Calculated properties

Cs2SrHgF6 (Fm-3m) / r2SCAN / mean Cs Bader volume: 35.3 Å^3 / mean Sr Bader volume: 16.3 Å^3 / mean Hg Bader volume: 17.7 Å^3 / mean F Bader volume: 16.6 Å^3
CH6BeCl3P (Pc) / r2SCAN+rVV10 / mean Be Bader volume: 1.8 Å^3 / mean C Bader volume: 13.1 Å^3 / mean P Bader volume: 7.5 Å^3 / mean H Bader volume: 7.5 Å^3 / mean Cl Bader volume: 32.2 Å^3
Rb2PuI2Br4 (C2/m) / r2SCAN+U / mean Rb Bader volume: 31.5 Å^3 / mean Pu Bader volume: 19.7 Å^3 / mean I Bader volume: 53.6 Å^3 / mean Br Bader volume: 42.8 Å^3
Ti10PdSb5 (I422) / r2SCAN / mean Ti Bader volume: 12.7 Å^3 / mean Pd Bader volume: 23.0 Å^3 / mean Sb Bader volume: 28.0 Å^3
Ba2HfZrS6 (Fm-3m) / r2SCAN+rVV10 / mean Ba Bader volume: 27.6 Å^3 / mean Hf Bader volume: 11.7 Å^3 / mean Zr Bader volume: 11.9 Å^3 / mean S Bader volume: 28.4 Å^3
TlBa2NpO6 (C2/m) / r2SCAN / mean Tl Bader volume: 26.3 Å^3 / mean Ba Bader volume: 25.6 Å^3 / mean Np Bader volume: 13.1 Å^3 / mean O Bader volume: 15.5 Å^3
BaRhSb (P2_13) / r2SCAN+rVV10 / mean Ba Bader volume: 28.6 Å^3 / mean Rh Bader volume: 26.5 Å^3 / mean Sb Bader volume: 31.1 Å^3
MnFe4Ru (F-43m) / r2SCAN / mean Mn Bader volume: 11.8 Å^3 / mean Fe Bader volume: 11.6 Å^3 / mean Ru Bader volume: 18.0 Å^3
YCu3Rh4O12 (Im-3) / r2SCAN+U / mean Y Bader volume: 12.0 Å^3 / mean Cu Bader volume: 9.8 Å^3 / mean Rh Bader volume: 10.7 Å^3 / mean O Bader volume: 10.1 Å^3
Ca2Ni2In (C2/c) / r2SCAN / mean Ca Bader volume: 14.6 Å^3 / mean Ni Bader volume: 22.8 Å^3 / mean In Bader volume: 29.4 Å^3
NaLiScF5 (C2/c) / r2SCAN / mean Na Bader volume: 9.4 Å^3 / mean Li Bader volume: 2.9 Å^3 / mean Sc Bader volume: 8.1 Å^3 / mean F Bader volume: 16.9 Å^3
Rb2Zn3O4 (C2/c) / r2SCAN / mean Rb Bader volume: 23.5 Å^3 / mean Zn Bader volume: 10.9 Å^3 / mean O Bader volume: 14.8 Å^3
Y2HfNiCu2Al3 (Amm2) / r2SCAN / mean Y Bader volume: 15.4 Å^3 / mean Hf Bader volume: 16.3 Å^3 / mean Ni Bader volume: 25.2 Å^3 / mean Cu Bader volume: 22.9 Å^3 / mean Al Bader volume: 13.9 Å^3
Sc4RuCu2Al (R-3m) / r2SCAN / mean Sc Bader volume: 11.4 Å^3 / mean Ru Bader volume: 27.8 Å^3 / mean Cu Bader volume: 20.9 Å^3 / mean Al Bader volume: 24.5 Å^3
Ca3NiC4 (C2/m) / r2SCAN / mean Ca Bader volume: 13.5 Å^3 / mean Ni Bader volume: 18.2 Å^3 / mean C Bader volume: 16.1 Å^3
Ra2PtH6 (Cmce) / r2SCAN / mean Ra Bader volume: 30.1 Å^3 / mean Pt Bader volume: 24.5 Å^3 / mean H Bader volume: 9.6 Å^3
C8H6FNO (P21) / r2SCAN+rVV10 / mean C Bader volume: 9.4 Å^3 / mean H Bader volume: 5.8 Å^3 / mean O Bader volume: 18.9 Å^3 / mean N Bader volume: 13.9 Å^3 / mean F Bader volume: 16.3 Å^3
LaNiZr2N4 (Cmcm) / r2SCAN / mean La Bader volume: 17.9 Å^3 / mean Ni Bader volume: 9.9 Å^3 / mean Zr Bader volume: 11.0 Å^3 / mean N Bader volume: 13.1 Å^3
Ta3ZnC2 (P6_3/mmc) / r2SCAN / mean Ta Bader volume: 13.1 Å^3 / mean Zn Bader volume: 17.7 Å^3 / mean C Bader volume: 11.2 Å^3
CeCuSb2 (P4/nmm) / r2SCAN / mean Ce Bader volume: 21.7 Å^3 / mean Cu Bader volume: 15.1 Å^3 / mean Sb Bader volume: 30.2 Å^3
MnSnI4 (C2/m) / r2SCAN+U+rVV10 / mean Mn Bader volume: 14.1 Å^3 / mean Sn Bader volume: 24.7 Å^3 / mean I Bader volume: 46.4 Å^3
SrAgSi (P-6m2) / r2SCAN / mean Sr Bader volume: 19.9 Å^3 / mean Ag Bader volume: 27.4 Å^3 / mean Si Bader volume: 28.0 Å^3
La2ZnSn (P4/mmm) / r2SCAN / mean La Bader volume: 25.7 Å^3 / mean Zn Bader volume: 27.5 Å^3 / mean Sn Bader volume: 36.9 Å^3
Pd7ZnSb2 (I4/mmm) / r2SCAN / mean Pd Bader volume: 17.7 Å^3 / mean Zn Bader volume: 11.6 Å^3 / mean Sb Bader volume: 18.9 Å^3